Simulation summary

L12 TaCo3 (Pm-3m) by MS2 → average DOS within approximately ±0.4 eV of the Fermi level 0.613 states/eV per atom
LaRuIrAsSi (P4mm), 1 + 1 superlattice by r2SCAN+rVV10 → average DOS within approximately ±0.4 eV of the Fermi level 0.433 states/eV per atom
Cu4Ge2Se3S3 (Pmm2), 2 + 2 superlattice by DFT (PBEsol) → average DOS within approximately ±0.4 eV of the Fermi level 0.174 states/eV per atom
ScAu (Pmma) by hybrid DFT (HSE06) → average DOS within approximately ±0.4 eV of the Fermi level 0.510 states/eV per atom
MoWRhCo (Pmmm), 1 + 1 superlattice by DFT (PBEsol) → average DOS within approximately ±0.4 eV of the Fermi level 0.754 states/eV per atom
PdAuSn8 (P2/c), 2 + 2 superlattice by vdW-DF-cx → average DOS within approximately ±0.4 eV of the Fermi level 0.397 states/eV per atom
Zn2SeS (P4/nmm), 4 + 4 superlattice by v2-sregTM → average DOS within approximately ±0.4 eV of the Fermi level 0.218 states/eV per atom
NaTmS2 (R-3m) by rMS-RPBEl → average DOS within approximately ±0.4 eV of the Fermi level 0.802 states/eV per atom, DOS spin polarization near EF -89.12 %, maximum local spin moment 1.776 μ_B
CdZn2BiSb (P3m1), 1 + 1 superlattice by DFT (LDA) → average DOS within approximately ±0.4 eV of the Fermi level 0.328 states/eV per atom
Ru2Ni4Al2C (P4/mmm) by DFT (PBEsol) → average DOS within approximately ±0.4 eV of the Fermi level 0.776 states/eV per atom
Ag2SnAsSe4 (P1) by MS1 → average DOS within approximately ±0.4 eV of the Fermi level 0.374 states/eV per atom
Ir4SiGe (Pmc21), 1 + 1 superlattice by DFT (LDA) → average DOS within approximately ±0.4 eV of the Fermi level 0.538 states/eV per atom
A15 vanadium-gallium by r2SCAN-L → average DOS within approximately ±0.4 eV of the Fermi level 1.450 states/eV per atom
Ir2Co2SiGe (P4mm), 1 + 1 superlattice by DFT (LDA) → average DOS within approximately ±0.4 eV of the Fermi level 1.196 states/eV per atom, DOS spin polarization near EF -10.83 %, maximum local spin moment 0.362 μ_B
A15 V3Sn (Pm-3n) by hybrid DFT (HSE06) → average DOS within approximately ±0.4 eV of the Fermi level 0.884 states/eV per atom
TaNbZn4Tl2 (P4/mmm), 1 + 1 superlattice by DFT (r2SCAN) → average DOS within approximately ±0.4 eV of the Fermi level 0.263 states/eV per atom